DFT results

formula & case & theory & remark & log10 of the uptake rate on W(110) over that on Si3N4 (250 °C) & log10 of the uptake rate on W(110) over that on Si3N4 (400 °C) \\
\hline
uncovered W(110) vs. NH$_{2}$/NH-terminated amorphous Si$_{3}$N$_{4}$ (4.3 and 4.3 per nm² respectively) & initial uptake of MoCl5 after the inhibitor diethyl disulfide (100 Pa; a full layer wherever it stays), P$_{prec}$ = 10 Pa & transition-state theory on rev-vdW-DF2//r²SCAN+rVV10 (no better than guessing on published processes) & this method missed its lab check on sticking probabilities; first steps on ideal surfaces, not a film's selectivity; one patch of a glass that a learned potential made; the slab has a lower form; this approach missed its lab check on selectivity; uptake on Si3N4 may be too high; uptake on W(110) is rough & 0.0 & 0.5 \\